First-principles data

Ag1 F6 Fe1 Sr1 (P$\bar{3}$1c, No. 163); PBE+U; largest spin moment on one atom 4.430 μB
O3-NaScO$_2$; evGW@r2SCAN; theoretical smallest direct gap 7.974 eV
Mg2 O7 Ta2 (C2/m, No. 12), -1.5% uniaxial strain parallel to [100]; r2SCAN meta-GGA; hole mass (harmonic mean over directions) 1.592 m_e; median energy of the optical transitions 9.245 eV; energy relative to the unstrained cell 1.591 meV/atom; uniaxial stress, positive in tension -2.399 GPa
In2 Nb3 Zn1 (P4/mmm, No. 123); TM; density of states within about 0.2 eV of the Fermi level 0.440 states/eV per atom
Ag2ClI (P3m1), +1.5% uniaxial strain along [11-20]; DFT (PBEsol); lattice constant a 4.377 Å; lattice constant c 7.025 Å; density 5.325 g/cm³; mean distance to the nearest neighbour 2.618 Å; shortest distance from Ag to its first shell of neighbours 2.553 Å; longest distance from Ag to its first shell of neighbours 2.781 Å
Br6 K1 V2 (P$\bar{3}$1m, No. 162), spin polarisation off; DFT (PBEsol); density of states within about 0.4 eV of the Fermi level 1.112 states/eV per atom; energy relative to the ferromagnetic start 860.8 meV per V atom
In3 Ir4 Zn3 (P2/m, No. 10); DFT (PBEsol); elastic Debye temperature 246.9 K
ZrSnSe2S2 (P-4), +2.4% biaxial strain in the (110) plane, other dimensions held; r2SCAN meta-GGA; energy relative to the unstrained cell 3.404 meV/atom; mean in-plane stress, positive in tension 0.761 GPa
Au2 Fe1 Ga1 (Fm$\bar{3}$m, No. 225); DFT (PBEsol) (remark: not the ground state); magnetic moment 0.75 μB/atom
CoGe2 (C2/m); DFT (PBEsol); volume 14.1 Å³/atom
gamma-N; HSE06+D3; density 1.106 g/cm³; mean distance to the nearest neighbour 1.102 Å; lattice constant c 5.304 Å; shortest distance from N to another atom 1.102 Å [lab value: N2 (solid, Pa-3): density = 1035 kg/m³ (solid at low temperature)]
KHf2PbSe6 (C2/c); r2SCAN meta-GGA; mean distance from the Se site to its first shell of neighbours 2.743 Å
Mn4 Mo1 Nb5 (P4/mmm, No. 123); DFT (PBEsol); density 9.012 g/cm³; mean distance to the nearest neighbour 2.645 Å; lattice constant a 3.063 Å; lattice constant c 15.33 Å; mean distance from the Mo site to its 8 nearest neighbours 2.713 Å
Au4 Cr3 Pt1 (P2/m, No. 10); PET-OMat-S (machine-learned potential); volume 16.7 Å³/atom
Ni6Pd2Sn3Sb (Pmm2), +0.5% uniaxial strain along [001]; r2SCAN meta-GGA; longest distance from Sb to its first shell of neighbours 2.927 Å; mean transverse strain -0.171 %
ordered Ba$_2$Sn$_{0.5}$Ge$_{0.5}$Bi$_2$ (Cm, No. 8), +2.4% biaxial strain parallel to (010); optPBE-vdW; energy relative to the unstrained cell 5.642 meV/atom; mean in-plane stress, positive in tension 0.970 GPa
ordered In$_{0.875}$Ga$_{0.125}$P$_{0.625}$Sb$_{0.375}$ (R3m, No. 160), +1.5% biaxial strain parallel to (0001); MACE-MPA-0+D3(BJ) (machine-learned potential); volume 28.8 Å³/atom
Br2 Cl2 Cs1 Lu1 (R3m, No. 160), pressure: 1 GPa; HSE06@PBE; theoretical band gap 5.66 eV
Ir1 Ta2 (I4/mmm, No. 139), -2% uniaxial strain parallel to [001]; MS2; density of states within about 0.2 eV of the Fermi level 0.986 states/eV per atom; mean Fermi velocity 3.512 10⁵ m/s; energy relative to the unstrained cell 5.238 meV/atom; uniaxial stress, positive in tension -4.482 GPa
HfSb (P4/nmm); BEEF-vdW; density of states within about 0.2 eV of the Fermi level 0.563 states/eV per atom; mean Fermi velocity 4.993 10⁵ m/s
Ga2 In1 (I4/mmm, No. 139); OFR2; theoretical band gap 0.00 eV
Ni2CuAl3 (P3m1); HSE03; volume 13.0 Å³/atom
ordered W$_{0.75}$Mo$_{0.25}$O$_3$ (I4mm, No. 107), +1.2% uniaxial strain parallel to [100]; TASK (remark: doubtful); extinction coefficient at 589 nm 0.190
Ca1 Pb2 (R$\bar{3}$m, No. 166); PBEsol+D3; density of states within about 0.2 eV of the Fermi level 0.225 states/eV per atom; mean Fermi velocity 5.215 10⁵ m/s
Cr2 Ni1 O6 Sn1 (R3, No. 146), -0.75% biaxial strain parallel to (11$\bar{2}$0); SevenNet-l3i5 (machine-learned potential); volume 10.8 Å³/atom
Ac1 Fe1 H6 Li1 (P3m1, No. 156); DFT (PBEsol); shear modulus (Hill average) 26.64 GPa; Young's modulus (Hill average) 70.49 GPa; elastic constant C11 117.7 GPa; elastic constant C12 44.32 GPa; elastic constant C13 41.22 GPa
Fe1 Ni3 S4 (P$\bar{4}$3m, No. 215); PET-OMat-S (machine-learned potential); bulk modulus 47 GPa
Co3 Hf2 Zr1 (P4/mmm, No. 123); PBEsol+SOC (remark: doubtful); magnetic moment 0.23 μB/atom
Ta1 V4 W4 (I4/mmm, No. 139); r2SCAN meta-GGA; formation energy -0.05 eV/atom
C2 Ga1 Sn1 V4 (P$\bar{6}$m2, No. 187); r2SCAN meta-GGA; density of states within about 0.2 eV of the Fermi level 0.609 states/eV per atom; shear modulus (Hill average) 109.6 GPa; Young's modulus (Hill average) 272.5 GPa; elastic constant C11 311.9 GPa; elastic constant C12 96.15 GPa; elastic constant C13 119.4 GPa
ScSiNO2 (Imma); DFT (PBEsol); formation energy -2.40 eV/atom
ordered Y$_2$Si$_{2.5}$Ge$_{0.5}$ (C2/m, No. 12), +0.5% uniaxial strain parallel to [001]; MACE-MPA-0 (machine-learned potential); volume 20.5 Å³/atom